Simulation summary

[DFT (r2SCAN)] Mg₂Te₂O₇ in No. 8: field gradient Vzz (Mg) = -1.00 ×10²¹ V/m², field gradient's asymmetry (Mg) = 0.31, quadrupole coupling size (Mg) = 4.82 MHz, highest NQR line (Mg) = 1.42 MHz
[DFT (r2SCAN)] AcRuIrGe₂ in No. 119: volume = 19.8 Å³ per atom
[DFT (r2SCAN)] Co₃Rh in No. 59: site moments (Rh) = 0.84 μB
[DFT (r2SCAN)] NbVGe₂Sb₂ in No. 99: formation energy = -0.26 eV per atom
[r2SCAN+rVV10] Nb₃SeI₃Cl₄ in No. 156: energy above hull = 37 meV/atom, cohesive energy = 4.17 eV/atom, density = 4.99 g/cm³, formation energy with spin-orbit coupling = -1.200 eV/atom
[hybrid DFT (HSE06)] CaTeO4 in P21/c: calculated band gap = 3.50 eV
[DFT (r2SCAN)] Y3Pd5 in P-62m: mean Bader basin volume (Y) = 14.9 Å³, mean Bader basin volume (Pd) = 23.3 Å³
[r2SCAN+U] Ni₇UO₂(BO₄)₂(BO₃)₂ in No. 58: sizes of spin moments (with spin-orbit coupling, Ni) = 1.68 μB
[hybrid DFT (HSE06)] Cs₄InSbCl₁₂ in No. 123: calculated band gap with spin-orbit coupling = 2.13 eV
[DFT (r2SCAN)] Y₃GeN₂ in No. 194: plasma frequency = 3.41 eV, rms Fermi velocity = 6.70 ×10⁵ m/s, resistivity times mean free path = 29.7 ×10⁻¹⁶ Ω m², lowest plasma frequency = 1.31 eV, highest plasma frequency = 4.07 eV, resistivity times mean free path along best axis = 21.1 ×10⁻¹⁶ Ω m²
[DFT (r2SCAN)] Na₄NiMn₃S₈ in No. 166: quadrupole coupling size (Mn) = 7.80 MHz, highest NQR line (Mn) = 2.07 MHz
[r2SCAN+U+rVV10 shifted to the HSE06 gap] MnInIBr₂ in No. 11: calculated onset above band gap = 0.67 eV, onset of direct absorption at 10 per μm = 2.98 eV, direct absorption at 589 nm = 0.00 per μm, efficiency of an ideal solar cell 0.5 μm thick by direct absorption = 4.5 %